Calculations on substitutional Li on the Al site next to substitutional B on the Al site in wurtzite aluminum nitride (charge 0, spin 1, about C1 symmetry, nucleus: N with 3 Al at 1.89 to 1.90 Å and 1 Li at 2.27 Å, 3.46 Å from the atom with the most spin) with DD-PBE0 on HSE06 geometries yield an a_iso(¹⁴N) of 10.1 MHz, a ¹⁴N anisotropic hyperfine constant b (A∥ = a + 2b) of 16.8 MHz, a ¹⁴N NQCC of 5.29 MHz and a Voronoi spin population of the atom of 0.720 electrons.